DFT results

| Formula | Symmetry | Method | Remark | Hole effective mass (harmonic mean over directions) [m₀] |
|---|---|---|---|---|
| cubic Ca₃MgF₈ | Pm-3m, no. 221 | DFT-PBEsol | - | 1.950 |
| triclinic Cd₃Hg₃S₂Se₄ | P1, no. 1 | DFT-r2SCAN | doubtful: the gap is so narrow that the bands may be inverted | 0.091 |